{"compound": "InGaAl2Se6", "space_group": "#6", "method": "PET-OMat-S (machine-learned potential)", "volume [A^3/atom]": 28}